Crystal	Case	Method	Remark	Reaction energy per additional molecule on increasing the coverage from 0 to 0.6 nm⁻² [eV]
bare cubic TaN(100), distorted	inhibitor layer of (dimethylamino)trimethylsilane (bound by SiMe3(NMe2) → SiC5H14N* + ½ H2), 1.54 nm² cell	r2SCAN+rVV10	this method missed its lab check on layers' densities and losses; its electronic state is in doubt	-2.03